Within HSE12s, Ni2Rh3InCo10 (Pm) (remark: doubtful: it includes the strain energy of another functional's geometry) is found to have an energy of mixing from Co5In2Ni and Co5Rh2Ni in the R3m structure of -98.71 meV/atom.